When In3Pt2PdMg3 [P-62m] is calculated with r2SCAN meta-GGA, the Fermi-level DOS projected onto Pd 4d orbitals (per eV per Pd atom) is 0.12, the Fermi-level DOS projected onto Pt 5d orbitals (per eV per Pt atom) is 0.19, the Fermi-level DOS projected onto In 5s orbitals (per eV per In atom) is 0.088 and the Fermi-level DOS projected onto In 5p orbitals (per eV per In atom) is 0.45.
We ran r2SCAN meta-GGA on ZnAu2Sc2 [P4/mbm] and found that its cell volume per atom is 19.4 A^3/atom.
We ran r2SCAN meta-GGA on PdAu6Zn5 [Cmmm] and found that its elastic constant C11 is 179 GPa, its elastic constant C12 is 96.2 GPa, its elastic constant C13 is 135 GPa, its elastic constant C22 is 158 GPa, its elastic constant C23 is 120 GPa and its elastic constant C33 is 136 GPa.
Experiment gives EuLi2GeS4 (I-42m) a density of 3.694 g/cm³ (tetragonal, 173 K, calculated from X-ray cell). We ran r2SCAN meta-GGA on EuLi2GeS4 [I-42m] and found that its modulus of rigidity (G) is 26.6 GPa, its Young modulus is 66.7 GPa, its Poisson's ratio is 0.25, its ρ_calc is 3.70 g/cm3, its hydrostatic bulk modulus is 44.4 GPa and its A_U is 0.27.
We ran r2SCAN+rVV10 on niobium triiodide [C2/m] and found that its ⟨q_Bader⟩(Nb) is 1.39 e and its ⟨q_Bader⟩(I) is -0.46 e.
We ran r2SCAN+U+rVV10 on SnMnPb2Cl8 [P2/m] and found that its Mn–Cl nearest-neighbor distance is 2.55 angstrom, its Sn–Cl nearest-neighbor distance is 2.80 angstrom and its Pb–Cl nearest-neighbor distance is 2.86 angstrom.
We ran r2SCAN meta-GGA on NiAl2S4 [P4122] and found that its E_hull is 0.0 meV/atom, its E_coh per atom is 4.42 eV per atom and its ρ_calc is 3.28 g/cm3.
When Rh4Nd4Ge3 [C2/c] is calculated with r2SCAN meta-GGA, the heat of formation is -0.95 eV per atom.